Within r2SCAN+rVV10, a neutral O vacancy (4-fold site) in BaFeS2O8 [P-3] (36-atom cell, from the pure elements) (remark: doubtful: it includes the strain energy of another functional's geometry) is found to have a formation energy of 3.00 eV.

Within PBEsol, a neutral O vacancy (6-fold site) in Sr2CrTaO6 [I4/m] (30-atom cell, from the pure elements) (remark: not the ground state) is found to have a formation energy of 5.80 eV.

Within r2SCAN, Cl(i)^× in trigonal RbMgBiCl6 [P312] (27-atom supercell, referenced to the pure elements) is found to have a formation energy of 1.09 eV.

Within MACE-MPA-0 (machine-learned potential), Pd(i)^× in cubic NaLuPd6O8 [Pm-3] (32-atom supercell, referenced to the pure elements) is found to have a formation energy of 3.88 eV.